Computed values

[G0W0 from r²SCAN (with r²SCAN's spin-orbit coupling added)] SbAsTe3 in C2/m: calculated lowest direct energy gap at the G0W0 level including spin–orbit interaction = 0.41 eV, calculated direct QP gap minus fundamental QP gap (G_0W_0, SOC included) = 0.10 eV